Simulation summary

DFT-PBEsol predicts that L10 PdAu (No. 123) has a C33 of 226.0 GPa, a C44 of 74.68 GPa, a polarization-averaged intraband plasma energy of 6.578 eV, an in-plane Drude plasma frequency of 6.795 eV, a ħω_p,c of 6.121 eV and a product of resistivity and electron mean free path, averaged over directions of 9.136 10⁻¹⁶ Ω m².
PBEsol+D3(BJ) predicts that LiF (Fm-3m) (+0.5% biaxial strain in the (111) plane) has a computed band gap E_g of 8.99 eV. Experimentally, unstrained LiF (Fm-3m) has a band gap of 13.6 eV (direct).
DFT (LDA) gives AlB2-type TaB2 (No. 191) (-1% biaxial strain in the (11-20) plane) a near-Fermi-level density of states (DOS, window half-width ≈ 0.2 eV) of 0.306 states/eV per atom, an average band velocity magnitude at E_F of 9.226 10⁵ m/s, a polarization-averaged intraband plasma energy of 9.258 eV and a product of resistivity and electron mean free path, averaged over directions of 5.771 10⁻¹⁶ Ω m².
DFT-PBE predicts that Zn2SSe (P3m1) (-0.8% biaxial strain in the (0001) plane) has a total energy per atom referenced to zero strain of 1.435 meV per atom and a mean in-plane normal stress in the tension-positive convention of -1.069 GPa.